Calculated properties

[spin-polarised G0W0 from r²SCAN (with r²SCAN+U's spin-orbit coupling added)] SrNi2(AsO4)2 (space group R-3), start: r²SCAN: Eg (r²SCAN+G₀W₀+SOC) = 4.31 eV, splitting between majority- and minority-spin CBMs in r²SCAN-based G0W0 with spin-orbit interaction = 0.00 eV, r2SCAN+G0W0+SOC separation between the conduction band edge and the lowest unoccupied d state = 0.56 eV